r²SCAN on HSE06 geometries run on InGaZnO4 (space group P2/m), Si_Ga–Zn_Ga center, Ga and Zn ordered in rows, charge +1, spin 1/2, about C1 symmetry, nucleus: Zn with 5 O at 1.95 to 2.17 Å, part of the defect, 2.15 Å from the atom with the most spin (remark: the isotropic part lacks core polarization) finished: ⁶⁷Zn isotropic hyperfine interaction A_iso = -11.0 MHz, ⁶⁷Zn dipolar hyperfine coupling T (A∥ = a_iso + 2T) = 0.96 MHz
B2GP-PLYP-D3(BJ)//ωB97X-D3(BJ) run on dissociative ionization of gaseous Mo(CO) to Mo + CO⁺ + 2 e⁻ by electron impact (remark: not checked against measurements) finished: thermochemical onset at 0 K = 14.46 eV
r²SCAN+rVV10 run on HfO2, tetragonal, S.G. P42/nmc, cation sites 12.5% Ga and 12.5% Ta, stress-free, one quasi-random Hf24Ga4Ta4O64 cell (remark: the tetragonal cell is distorted, and is tetragonal only on average) finished: mean Bader charge on Ga atoms = 2.02 e, mean Bader charge on Hf atoms = 2.73 e, mean Bader charge on Ta atoms = 3.03 e, mean Bader charge on O atoms = -1.34 e
PBEsol run on OH/H-terminated Ge(100)-(2×1) (one of each per dimer, all OH on the same side of the dimer row), band of the antisymmetric deformation of CH3 bonded to N (mixed with the antisymmetric deformation of CH3 bonded to C; scissor of CH2 bonded to C and N; 6 modes per cell) at the reacting site after the step O-H* + Hf(NEtMe)4 → O-Hf(NEtMe)3* + HNEtMe, 1.3 nm² cell (remark: not checked against measurements; the product may have lower forms; rough, from few k-points) finished: integrated IR absorption intensity per cell, summed over both in-plane polarisations = 24 km/mol